We ran DFT-HSE06 on Ba4 Cu3 O6 Se1 (#229) and found that its density of electronic states g(E) within roughly 0.4 eV on either side of the Fermi level is 0.133 states/eV per atom.
When Al5AsSe4 (Immm) is calculated with DFT-PBEsol, the E_f is -0.46 eV atom⁻¹.
When C1 Ge3 Sn2 (#156) is calculated with DFT-PBEsol, the C33 is 155.4 GPa, the C44 is 34.76 GPa, the Poisson's ratio ν_H in the Hill approximation is 0.273, the empirically estimated Vickers hardness is 5.705 GPa, the polycrystalline longitudinal sound velocity is 4.562 km/s and the polycrystalline shear wave velocity is 2.550 km/s.
We ran DFT-PBEsol on Ni1 Pd3 Se8 Sr4 (#12) and found that its E_f is -1.09 eV atom⁻¹.
We ran DFT-r2SCAN on neutral P_In (next to 2 P and 2 Sb) in Ga8 In2 P5 Sb5 (#8) (40-atom supercell) and found that its computed energy separation between the highest filled and lowest empty states is 0.000 eV.
When Co substituting for Ni in Sc3PdNi2 (P4/mmm) (1 in 8) is calculated with DFT-HSE06, the substitution energy E_sub is 0.78 eV.
We ran optB88-vdW on neutral V_Ca in Ca2 Pt3 Zn1 (#166) (24-atom supercell) and found that its density of electronic states g(E) within roughly 0.4 eV on either side of the Fermi level is 0.406 states/eV per atom.
When the (001) surface plane of Ag1 Cs1 S3 Te1 (#14) (12.2 Å thick) is calculated with DFT (LDA) (remark: doubtful: it includes the strain energy of another functional's geometry), the surface energy is 0.58 J/m^2.